DFT results

When SnGeSi2O8 (Pmmm) (uniaxial strain ∥ [010]: +1%) is calculated with AM05, the volume is 9.4 Å³/atom.
When W3Ti2Si4 (C2/m) is calculated with DFT-r2SCAN, the volume is 14.5 Å³/atom.